First-principles data

crystal, symmetry, method, remark, formation energy from the elements [eV/atom]
KRb3S2, "P-4m2, No. 115", DFT-r2SCAN, -, -1.24
Ga3In2N5, "I-4m2, No. 119", PET-OMat-S+D3(BJ) (machine-learned potential), -, -0.34
NbTa4MoC6, "P3m1, No. 156", rMS-RPBEl, -, -0.46
In2Sc3YN6, "P2/m, No. 10", rVV10, -, -1.20
W4S7Se, "Cm, No. 8", DFT-r2SCAN, doubtful: it includes the strain energy of another functional's geometry, -0.89
Ca3PdAl3Ge2, P-62m, MACE-MPA-0 (machine-learned potential), -, -0.64
Li2RaPbSe4, I-42m, PET-MAD-S 1.6 (machine-learned potential), -, -1.19
IrAgLi2Cl6, "P-3m1, No. 164", DFT-HSE06, -, -1.10
Pt2MoZr3, "P4/mmm, No. 123", PET-OMat-S (machine-learned potential), -, -0.69
AlNiMo, "Imma, No. 74", optB86b-vdW, doubtful: it includes the strain energy of another functional's geometry, -0.35
Ga2SeSTe, Cc, DFT-HSE06, -, -0.66
K2GeClBr3, "Immm, No. 71", DFT-r2SCAN, -, -1.52